Calculated properties

crystal	system	method	remark	result
solid Cu(C5H2F7N2)2 (C5H2F7N2 has SMILES N=C(C(F)=C([NH-])C(F)(F)F)C(F)(F)F)	molecular crystal, space group P21/c, 4 formula units per primitive cell	rev-vdW-DF2	this method missed its lab check on differences between like compounds; melting and decomposition are ignored; this method overstates metal-organics' vapor pressures, on average over tenfold; this functional's sublimation energies depend on the pseudopotentials	log10 vapour pressure (Pa) at 25 °C -2.3; log10 vapour pressure (Pa) at 50 °C -0.7; log10 vapour pressure (Pa) at 100 °C 1.7; log10 vapour pressure (Pa) at 150 °C 3.5; T_sub(P_vap = 1 Torr) 384 K
solid Ga2(C7H17N2O)2(Me)4 (C7H17N2O has SMILES CN(C)CC([O-])CN(C)C)	molecular crystal, space group P-1, 1 formula unit per primitive cell, hypothetical packing copied from the In analogue, an ordered model of a disordered crystal	PBE0-D4//rev-vdW-DF2	the same calculation in rev-vdW-DF2 missed its lab check on differences between like compounds; melting and decomposition are ignored; this method overstates metal-organics' vapor pressures, on average over tenfold	log10 vapour pressure (Pa) at 25 °C -1.2; log10 vapour pressure (Pa) at 75 °C 1.4; log10 vapour pressure (Pa) at 125 °C 3.4; log10 vapour pressure (Pa) at 175 °C 4.9; T_sub(P_vap = 1 Torr) 364 K
solid Fe(C7H3N2)(C5H5) (C7H3N2 has SMILES N#CC1=CC=CC1=C=[N-])	molecular crystal, space group P21/m, 2 formula units per primitive cell	PBE0-D4//rev-vdW-DF2	the same calculation in rev-vdW-DF2 missed its lab check on differences between like compounds; melting and decomposition are ignored; this method overstates metal-organics' vapor pressures, on average over tenfold	log10 vapour pressure (Pa) at 25 °C -2.0; log10 vapour pressure (Pa) at 100 °C 1.6; log10 vapour pressure (Pa) at 150 °C 3.2; log10 vapour pressure (Pa) at 200 °C 4.6; T_sub(P_vap = 1 Torr) 388 K
solid V(NMe2)4	molecular crystal, space group P-1, 4 formula units per primitive cell	r²SCAN+rVV10//rev-vdW-DF2	the same calculation in rev-vdW-DF2 missed its lab check on differences between like compounds; melting and decomposition are ignored	log10 vapour pressure (Pa) at -25 °C -2.5; log10 vapour pressure (Pa) at 75 °C 2.9
solid Tl(C12H28NP2S2) (C12H28NP2S2 has SMILES CC(C)P(=S)(N=P([S-])(C(C)C)C(C)C)C(C)C)	molecular crystal, space group P-1, 2 formula units per primitive cell	rev-vdW-DF2	this method missed its lab check on differences between like compounds; melting and decomposition are ignored; this method overstates metal-organics' vapor pressures, on average over tenfold; the crystal's vibrations may need more k-points; this functional's sublimation energies depend on the pseudopotentials	log10 vapour pressure (Pa) at 25 °C -7.7; log10 vapour pressure (Pa) at 150 °C -0.1; log10 vapour pressure (Pa) at 200 °C 1.8; log10 vapour pressure (Pa) at 250 °C 3.3; T_sub(P_vap = 1 Torr) 484 K
solid Al2(NHtBu)2(NMe2)4	molecular crystal, space group P21/c, 2 formula units per primitive cell	rev-vdW-DF2	this method missed its lab check on differences between like compounds; melting and decomposition are ignored; this method overstates metal-organics' vapor pressures, on average over tenfold; this functional's sublimation energies depend on the pseudopotentials	log10 vapour pressure (Pa) at 25 °C -5.5; log10 vapour pressure (Pa) at 125 °C 0.3; log10 vapour pressure (Pa) at 175 °C 2.2; log10 vapour pressure (Pa) at 225 °C 3.7; T_sub(P_vap = 1 Torr) 445 K